WMo3Te7S (space group Pm) by MACE-MPA-0 (machine-learned potential) (remark: doubtful: it includes the strain energy of another functional's geometry) → energy of mixing from WMo3Te8 and WMo3S8 in the Pm structure 25.82 meV/atom